PBEsol predicts that a neutral Te-site vacancy (V_{Te}) in RbTe in No. 55 (calculated in a cell of 32 atoms) has a largest shift of a host atom of 0.322 Å.